Simulation summary

Calculations on the gas-phase dissociation Ga(NEtMe)2 → Ga(NEtMe) + NEtMe with B2GP-PLYP-D3(BJ)//ωB97X-D3(BJ) (remark: not checked against measurements) yield a BDE(0 K) of 1.06 eV.
Calculations on the reaction [C2H3O2]* + Ta(NMe2)5 → NMe2* + [C2H3O2]Ta(NMe2)4 (Ta(NMe2)5 = pentakis(dimethylamido)tantalum) at a full inhibitor layer of acetic acid (bound by AcOH + OH* → C2H3O2* + H2O; 0.7 per nm²) on amorphous SiO2 with a methylated surface, used as a model of SiOCH, having 2.8 Si-CH3 and 1.4 OH per square nanometer (in-plane cell area 1.45 nm²) with rev-vdW-DF2//r2SCAN+rVV10 (remark: not checked against measurements; one patch of a glass that a learned potential made; the slab may have a lower form) yield an energy of the transition state with respect to the separated reactants of 1.56 eV, a surface reaction barrier starting from the adsorbed state of 2.13 eV, a final-state energy with products adsorbed, relative to reactants at infinite separation of -1.56 eV and a ΔE_rxn (separated reactants → separated products) of -0.79 eV.
With GGA-PBEsol, we obtain for a rutile TiO2 supercell (8 formula units) containing 1 oxygen vacancy and 2 Ga substituting for Ti ((101) epilayer commensurately strained on MoO2, most stable atomic arrangement identified, sp. gr. P1, crystallographic axes of ideal rutile) (remark: the same calculation in PBEsol on the r2SCAN+rVV10 structure missed its lab check; for one orientation of the dopants) an ε∞,aa of 5.38, a high-frequency dielectric constant along b of 5.84 and an electronic (ion-clamped) permittivity along c of 6.70.
Calculations on a pair of neutral La and Os atoms in vacuum (lowest state found, E(AB) − E(A) − E(B)) with scalar-relativistic Hartree-Fock (remark: not checked against measurements) yield an interatomic potential at 0.4 Å of 8957.9 eV, an interatomic potential at 0.45 Å of 6233.5 eV, an interatomic potential at 0.5 Å of 4491.5 eV, an interatomic potential at 0.6 Å of 2480.7 eV, an interatomic potential at 0.7 Å of 1427.3 eV and an interatomic potential at 0.8 Å of 852.3 eV.
With r2SCAN+rVV10, we obtain for a Pt adatom on Mo(110) (remark: this method missed its lab check on metal adatoms) an adsorption energy referenced to the isolated gas-phase atom (negative if bound) of -6.681 eV.
With r2SCAN+rVV10, we obtain for Se-site Br in free-standing 1T-HfSe2 single layer (remark: depends on the cell's size; a lower bound, as the guest's own compounds aren't counted; not checked against measurements) a defect formation energy in the neutral charge state, Hf-rich limit, elemental solid Br reference of -2.08 eV and a defect formation energy in the neutral charge state, Se-rich limit, elemental solid Br reference of 0.13 eV.
Calculations on an In atom (bonded to 6 O at 2.10 to 2.26 Å) (the higher in coupling of 2 such) in amorphous In-Ga-Zn-O (In:Ga:Zn = 10:1:1) (pristine, quenched model 1) with LAK on r2SCAN geometries (remark: such values missed their lab check, which had only other elements; a learned potential made the glass) yield a ¹¹⁵In quadrupolar coupling constant C_Q of 192 MHz.
Calculations on a pair of neutral Ne and Cd atoms in vacuum (lowest electronic state found, head-on collision, vs. center-of-mass energy) with scalar-relativistic ωB97M-V (remark: not checked against measurements) yield a r_min at 1 eV of 2.120 Å, a r_min at 3 eV of 1.802 Å, a r_min at 10 eV of 1.494 Å, a r_min at 30 eV of 1.240 Å, a r_min at 100 eV of 0.964 Å and a r_min at 300 eV of 0.714 Å.